Calculations on the isolated neutral Mg–Ge diatomic system (lowest-energy electronic state found) with scalar-relativistic r2SCAN yield a highest occupied molecular orbital energy at a separation of 1.1 Å of -5.17 eV, a highest occupied molecular orbital energy at a separation of 1.2 Å of -4.98 eV, a highest occupied molecular orbital energy at a separation of 1.3 Å of -4.78 eV, a highest occupied molecular orbital energy at a separation of 1.4 Å of -4.58 eV, a highest occupied molecular orbital energy at a separation of 1.5 Å of -4.77 eV and a highest occupied molecular orbital energy at a separation of 1.6 Å of -4.82 eV.

Calculations on an isolated pair of neutral Ar and Ba atoms (lowest electronic state found) with scalar-relativistic r2SCAN yield a highest occupied molecular orbital energy at a separation of 0.25 Å of -4.43 eV, a highest occupied molecular orbital energy at a separation of 0.3 Å of -4.29 eV, a highest occupied molecular orbital energy at a separation of 0.35 Å of -4.02 eV, a highest occupied molecular orbital energy at a separation of 0.4 Å of -3.88 eV, a highest occupied molecular orbital energy at a separation of 0.45 Å of -4.64 eV and a highest occupied molecular orbital energy at a separation of 0.5 Å of -4.80 eV.